Calculations on BaSrHgAs2(11-20) surface in P3m1 (4.6-Å-thick slab) with PBE yield an E_vac − E_CBM of 3.15 eV.

With PBEsol, we obtain for Zn4TeSe2S in P-42m a bulk modulus K of 64 GPa.

Calculations on neutral copper in an interstitial position in Si-I (32 atoms per supercell) with PBEsol (remark: doubtful) yield a total spin magnetic moment of the cell of 0.172 μ_B and a maximum local spin moment of 0.012 μ_B.

With PET-OMat-S+D3(BJ) (machine-learned potential), we obtain for Bi2InSbTe6 in Cm an average volume per atom of 32.4 Å3/atom.

With LDA, we obtain for ordered Si0.5Ge0.5(001) surface in C2/c (H-passivated thin film, t = 13.9 Å) an E_vac − E_CBM of 3.89 eV.

With PBE, we obtain for a neutral gallium-site vacancy (site 2 of 3) in Ga3AlAs2Bi2 in P3m1 (32 atoms per supercell) a mean outward relaxation of the nearest neighbours around the defect of -0.246 Å and a maximum host-atom displacement of 0.468 Å.

Calculations on tetragonal InTe(101) surface in I4/mcm (5.5-Å-thick slab) with rev-vdW-DF2 (remark: doubtful: it includes the strain energy of another functional's geometry) yield a γ_surf of 0.26 J m⁻².

Calculations on NbW3S5Te3 in Cm with r2SCAN+D3(BJ) (remark: doubtful) yield an electronic DOS in a window of about ±0.4 eV centered on the Fermi energy of 0.236 states/eV per atom.

With LDA, we obtain for an atomically thin sheet of Bi2InSbTe3Se3 in Cm (2-layer) (remark: doubtful) an E_vac − E_CBM of 5.07 eV.

With PET-MAD-S 1.6+D3(BJ) (machine-learned potential), we obtain for an atomically thin sheet of BiSbS3 in Cm (2-layer) a cleaving energy of 0.29 J m⁻².

Calculations on Co3Al2GeO8 in Imm2 with PBE (remark: doubtful) yield an electronic DOS in a window of about ±0.4 eV centered on the Fermi energy of 0.411 states/eV per atom and a spin polarization near EF of -16.08 %.

Calculations on LaY2LuO6(11-20) surface in P3m1 (5.5-Å-thick slab) with RPBE yield a calculated smallest direct gap of 3.182 eV.